Computed values

| crystal | symmetry | case | functional | remark | result |
|---|---|---|---|---|---|
| rhombohedral SnCdPb₂S₄ | R3m, #160 | - | r2SCAN | - | hole mass (harmonic mean over directions) 0.315 m_e |
| monoclinic C₁₀H₆Tl₂F₄N₄ | C2/m, #12 | - | rVV10 | doubtful | hole mass (harmonic mean over directions) 2.457 m_e |
| orthorhombic Na₆Cs₃SbAs₂O₁₂ | I222, #23 | - | PBEsol | doubtful | hole mass (harmonic mean over directions) 2.117 m_e |
| Cd5Se4Te | R3m | - | r2SCAN | - | hole mass (harmonic mean over directions) 0.275 m_e |
| ZrSSe | P63mc | - | r²SCAN+rVV10 | - | hole mass (harmonic mean over directions) 0.358 m_e; shear modulus (Hill average) 21.11 GPa; Young's modulus (Hill average) 52.74 GPa; elastic constant C11 126.9 GPa; elastic constant C12 27.46 GPa |
| trigonal MgTlSbBr₆ | P312, #149 | P = 0.5 GPa | r2SCAN | - | hole mass (harmonic mean over directions) 1.667 m_e |
| monoclinic AlSbSe | P2₁/m, #11 | - | MS2 | - | hole mass (harmonic mean over directions) 0.445 m_e |
| Mo4Te7Se | Cm | - | r²SCAN+rVV10 | doubtful: two programs disagree under rev-vdW-DF2 | hole mass (harmonic mean over directions) 1.584 m_e |
| Sr2CdBi2 | Cmc21 | - | TASK | - | hole mass (harmonic mean over directions) 0.191 m_e |
| cubic ZrK₂PoO₆ | Fm-3m, #225 | - | PBEsol | doubtful | hole mass (harmonic mean over directions) 1.430 m_e |
| LaAuO2 | Pnnm | - | HSE06 | doubtful | hole mass (harmonic mean over directions) 0.991 m_e |
| Ag2InAsTe4 | I-4 | - | PBEsol | - | hole mass (harmonic mean over directions) 0.649 m_e |
| cubic Hg₃SnS₄ | P-43m, #215 | (001) biaxial strain, ε = +1% | HSE06 | doubtful | hole mass (harmonic mean over directions) 0.973 m_e |
| Cu2ZnY2S5 | Cm | - | r2SCAN | - | hole mass (harmonic mean over directions) 1.167 m_e |
| trigonal MoWAs₂Br₂ | P3m1, #156 | (0001) biaxial strain, ε = -2% | r²SCAN+D3(BJ) | - | hole mass (harmonic mean over directions) 1.624 m_e |
| rhombohedral BAl₄P₄As | R3m, #160 | - | PBEsol | - | hole mass (harmonic mean over directions) 0.329 m_e |
| orthorhombic CCl₃F | Pnma, #62 | - | HSE06+D3(BJ) | doubtful | hole mass (harmonic mean over directions) 4.385 m_e |
| orthorhombic SnH₃Br | Cmc2₁, #36 | - | GLLB-SC | - | hole mass (harmonic mean over directions) 1.529 m_e |
| monoclinic ZrPbO₃ | P2₁/m, #11 | under uniaxial strain of -2.4% in the [010] direction | r2SCAN | doubtful | hole mass (harmonic mean over directions) 2.446 m_e |
| MoO3-II | P21/m | +3% shear strain between [100] and [010] | r²SCAN+rVV10 | doubtful | hole mass (harmonic mean over directions) 1.700 m_e |
| monoclinic CaSrRb₂AsP | Pm, #6 | - | r2SCAN | - | hole mass (harmonic mean over directions) 1.118 m_e |
| MgGe2I6 | C2/m | - | LDA | - | hole mass (harmonic mean over directions) 0.900 m_e |
| orthorhombic PtCa₂O₄ | Cmmm, #65 | P = 12 GPa | PBEsol | doubtful | hole mass (harmonic mean over directions) 1.545 m_e |
| cubic Ne | Im-3m, #229 | - | HSE06+D3 | doubtful: two programs disagree under rVV10 | hole mass (harmonic mean over directions) 6.025 m_e |
| ScCuP2Se6 | P-31c | - | PBEsol | - | hole mass (harmonic mean over directions) 1.103 m_e |
| orthorhombic TaLaN₂O | Fmmm, #69 | (001) biaxial strain, ε = +0.75% | PBEsol | - | hole mass (harmonic mean over directions) 0.297 m_e; energy relative to the unstrained cell 1.783 meV/atom; mean in-plane stress, positive in tension 3.117 GPa |
| monoclinic In₂YbO₄ | C2/m, #12 | - | PBEsol | - | hole mass (harmonic mean over directions) 1.579 m_e |
| orthorhombic B₆NP₅ | Pmm2, #25 | (001) biaxial strain, ε = +1.5% | PBEsol | - | hole mass (harmonic mean over directions) 0.296 m_e; median energy of the optical transitions 6.025 eV; energy relative to the unstrained cell 5.794 meV/atom; mean in-plane stress, positive in tension 5.867 GPa |
| C24H16F4I2N2 | P-1 | +2.4% uniaxial strain along [010], other dimensions held | rVV10 | doubtful | hole mass (harmonic mean over directions) 3.433 m_e |
| trigonal Mg₇CdS₆Se₂ | P3m1, #156 | - | PBEsol+D3(BJ) | - | hole mass (harmonic mean over directions) 0.646 m_e |
| Kr | P63/mmc | - | r²SCAN+D3(BJ) | - | hole mass (harmonic mean over directions) 2.124 m_e |
| monoclinic Cd₃Hg₂Se₃Te₂ | Cm, #8 | - | r2SCAN | doubtful: the gap is so narrow that the bands may be inverted | hole mass (harmonic mean over directions) 0.072 m_e |